{"formula": "GaN (P63mc) at a doping level of 1.2×10²¹ cm⁻³ (2.78% substitution of N by Bi)", "case": "periodic doping, neutral charge state, lattice vectors held at pristine r2SCAN values, 3m symmetry at the dopant", "xc": "r2SCAN meta-GGA", "remark": "not checked against measurements", "mean nearest-neighbor distance of Bi [Å]": 2.391, "shortest nearest-neighbor distance of Bi [Å]": 2.385, "longest nearest-neighbor distance of Bi [Å]": 2.408, "displacement of Bi from the lattice site [Å]": 0.13, "mean nearest-neighbor distance of the replaced atom in the undoped host [Å]": 1.948}